Computed values

crystal & space group & method & remark & result \\
\hline
wolframite-type gallium tantalate & P2/c & MACE-MPA-0+D3(BJ) (machine-learned potential) & - & G$_{VRH}$ 85.07 GPa; VRH Young's modulus 222.5 GPa; polycrystalline Poisson's ratio ν (Hill average) 0.308 \\
Ga4AlP4As & I-4m2 & PET-OMAD-S (machine-learned potential) & - & G$_{VRH}$ 43.28 GPa; VRH Young's modulus 109.1 GPa; elastic stiffness c11 142.1 GPa; elastic stiffness c12 29.20 GPa; elastic stiffness c13 56.59 GPa; elastic stiffness c33 115.2 GPa \\
Ga$_{3}$In$_{3}$P$_{2}$Sb$_{4}$ & C222 & MACE-MPA-0+D3(BJ) (machine-learned potential) & - & G$_{VRH}$ 23.36 GPa; VRH Young's modulus 61.62 GPa; polycrystalline Poisson's ratio ν (Hill average) 0.319; Vickers hardness (empirical model) 3.527 GPa; isotropic aggregate V$_{P}$ 4.048 km s⁻¹; speed of sound (shear waves, polycrystal) 2.087 km s⁻¹ \\
beryllium mercury zinc selenide (Be$_{2}$HgZnSe$_{4}$) & Cm & PET-OMat-S (machine-learned potential) & - & G$_{VRH}$ 28.10 GPa; VRH Young's modulus 72.44 GPa; polycrystalline Poisson's ratio ν (Hill average) 0.289 \\
Ta$_{4}$Mo$_{2}$ZnGa$_{3}$ intermetallic & Amm2 & PET-OMAD-S (machine-learned potential) & - & G$_{VRH}$ 100.5 GPa; VRH Young's modulus 257.6 GPa; Γ-point frequency of the computational cell's topmost phonon branch 315.1 cm-1; polycrystalline Poisson's ratio ν (Hill average) 0.282; isotropic aggregate V$_{P}$ 5.112 km s⁻¹; speed of sound (shear waves, polycrystal) 2.817 km s⁻¹ \\
SbSc$_{5}$Te$_{4}$ & I4/m & PET-OMat-S (machine-learned potential) & - & G$_{VRH}$ 25.90 GPa; VRH Young's modulus 68.09 GPa; elastic stiffness c11 120.0 GPa; elastic stiffness c12 37.79 GPa; elastic stiffness c13 22.19 GPa; elastic stiffness c33 146.7 GPa \\
zirconium indium carbide (Zr$_{3}$InC) & Pm$\bar{3}$m & SevenNet-l3i5 (machine-learned potential) & - & G$_{VRH}$ 61.90 GPa; VRH Young's modulus 163.7 GPa; elastic stiffness c11 286.5 GPa; elastic stiffness c12 86.66 GPa; elastic stiffness c44 44.46 GPa; polycrystalline Poisson's ratio ν (Hill average) 0.322 \\
Ca$_{2}$MgRh$_{2}$ intermetallic & C2/m & MACE-MPA-0 (machine-learned potential) & - & G$_{VRH}$ 27.37 GPa; VRH Young's modulus 71.12 GPa; polycrystalline Poisson's ratio ν (Hill average) 0.299; isotropic aggregate V$_{P}$ 4.519 km s⁻¹; speed of sound (shear waves, polycrystal) 2.418 km s⁻¹; Debye temperature from elastic constants 286.9 K \\
ZnInPSe & R3m & DFT (PBEsol) & - & G$_{VRH}$ 29.35 GPa; VRH Young's modulus 76.45 GPa; elastic stiffness c11 111.1 GPa; elastic stiffness c12 44.93 GPa; elastic stiffness c13 37.64 GPa; elastic stiffness c33 118.0 GPa \\
Ti2ZrNi4Si4 & Immm & HSE06 hybrid DFT & - & G$_{VRH}$ 118.2 GPa; VRH Young's modulus 293.5 GPa; Γ-point frequency of the computational cell's topmost phonon branch 461.0 cm-1; polycrystalline Poisson's ratio ν (Hill average) 0.241; isotropic aggregate V$_{P}$ 7.502 km s⁻¹; speed of sound (shear waves, polycrystal) 4.381 km s⁻¹ \\
FeIO$_{6}$Sr & P312 & DFT (PBEsol) & not the ground state & G$_{VRH}$ 41.55 GPa; VRH Young's modulus 108.7 GPa; elastic stiffness c11 194.9 GPa; elastic stiffness c12 100.3 GPa; elastic stiffness c13 52.49 GPa; elastic stiffness c33 107.0 GPa \\
Pt3Ni5 & P4/mmm & MACE-MPA-0 (machine-learned potential) & - & G$_{VRH}$ 87.41 GPa; VRH Young's modulus 231.5 GPa; elastic stiffness c11 358.2 GPa; elastic stiffness c12 133.2 GPa; elastic stiffness c13 183.4 GPa; elastic stiffness c33 263.3 GPa \\
HfTaAg intermetallic & P4/nmm & PET-OMat-S (machine-learned potential) & - & G$_{VRH}$ 56.27 GPa; VRH Young's modulus 147.6 GPa; elastic stiffness c11 178.4 GPa; elastic stiffness c12 107.0 GPa; elastic stiffness c13 104.9 GPa; elastic stiffness c33 181.4 GPa \\
GaGeSe & C2/m & PET-OMat-S+D3(BJ) (machine-learned potential) & - & G$_{VRH}$ 21.60 GPa; VRH Young's modulus 54.34 GPa; polycrystalline Poisson's ratio ν (Hill average) 0.258 \\
Ru$_{4}$CoAu$_{4}$ intermetallic & I4/mmm & MACE-MPA-0 (machine-learned potential) & - & G$_{VRH}$ 65.38 GPa; VRH Young's modulus 174.7 GPa; elastic stiffness c11 239.6 GPa; elastic stiffness c12 130.6 GPa; elastic stiffness c13 153.8 GPa; elastic stiffness c33 242.1 GPa \\
Cu$_{3}$Mo$_{3}$O$_{12}$WY & R$\bar{3}$ & MACE-MPA-0 (machine-learned potential) & - & G$_{VRH}$ 62.96 GPa; VRH Young's modulus 171.5 GPa; Γ-point frequency of the computational cell's topmost phonon branch 754.3 cm-1; excess enthalpy over a mechanical mixture of Im$\bar{3}$ YW$_{4}$Cu$_{3}$O$_{12}$ and Im$\bar{3}$ YMo$_{4}$Cu$_{3}$O$_{12}$ -25.13 meV per atom; polycrystalline Poisson's ratio ν (Hill average) 0.362; isotropic aggregate V$_{P}$ 6.558 km s⁻¹ \\
Ca3Ni4In4 & I-43m & PET-OMat-S (machine-learned potential) & - & G$_{VRH}$ 22.03 GPa; VRH Young's modulus 59.42 GPa; elastic stiffness c11 84.28 GPa; elastic stiffness c12 56.09 GPa; elastic stiffness c44 29.71 GPa; polycrystalline Poisson's ratio ν (Hill average) 0.349 \\
zirconium titanium bismuth antimonide (Zr$_{2}$Ti$_{2}$BiSb) & I4mm & PET-MAD-S 1.6 (machine-learned potential) & - & G$_{VRH}$ 33.57 GPa; VRH Young's modulus 90.59 GPa; elastic stiffness c11 123.2 GPa; elastic stiffness c12 83.95 GPa; elastic stiffness c13 81.36 GPa; elastic stiffness c33 170.2 GPa \\
PdNiCu$_{2}$ intermetallic & R$\bar{3}$m & SevenNet-l3i5 (machine-learned potential) & - & G$_{VRH}$ 53.25 GPa; VRH Young's modulus 145.6 GPa; elastic stiffness c11 281.3 GPa; elastic stiffness c12 142.1 GPa; elastic stiffness c13 133.7 GPa; elastic stiffness c33 266.6 GPa \\
AlC$_{2}$Fe$_{2}$MgNi$_{4}$ & I4/mmm & r2SCAN meta-GGA & doubtful: a missing or small moment may come from starting with too little spin, or none & G$_{VRH}$ 108.7 GPa; VRH Young's modulus 279.6 GPa; excess enthalpy over a mechanical mixture of P4/mmm MgFeNi$_{2}$C and P4/mmm AlFeNi$_{2}$C 44.57 meV per atom \\
LaYO2Te & I4mm & DFT (PBEsol) & - & G$_{VRH}$ 36.05 GPa; VRH Young's modulus 93.94 GPa; elastic stiffness c11 171.7 GPa; elastic stiffness c12 43.84 GPa; elastic stiffness c13 43.79 GPa; elastic stiffness c33 118.7 GPa \\
Ti4RhPd & P4/mmm & PET-MAD-S 1.6 (machine-learned potential) & - & G$_{VRH}$ 59.71 GPa; VRH Young's modulus 156.4 GPa; elastic stiffness c11 199.4 GPa; elastic stiffness c12 117.3 GPa; elastic stiffness c13 111.4 GPa; elastic stiffness c33 162.4 GPa \\
potassium rubidium gold bromide (K$_{2}$RbAuBr$_{2}$) & Imm2 & MACE-MPA-0 (machine-learned potential) & - & G$_{VRH}$ 6.66 GPa; VRH Young's modulus 17.13 GPa; excess enthalpy over a mechanical mixture of Immm Rb$_{3}$AuBr$_{2}$ and Immm K$_{3}$AuBr$_{2}$ 2.027 meV per atom; polycrystalline Poisson's ratio ν (Hill average) 0.286; isotropic aggregate V$_{P}$ 2.465 km s⁻¹; speed of sound (shear waves, polycrystal) 1.349 km s⁻¹ \\
ZrTaCo$_{2}$Ni$_{2}$ intermetallic & Imm2 & PET-OMat-S (machine-learned potential) & - & G$_{VRH}$ 79.23 GPa; VRH Young's modulus 208.7 GPa; Γ-point frequency of the computational cell's topmost phonon branch 354.9 cm-1; excess enthalpy over a mechanical mixture of F$\bar{4}$3m ZrTaCo$_{4}$ and F$\bar{4}$3m ZrTaNi$_{4}$ -4.809 meV per atom; polycrystalline Poisson's ratio ν (Hill average) 0.317; isotropic aggregate V$_{P}$ 5.286 km s⁻¹ \\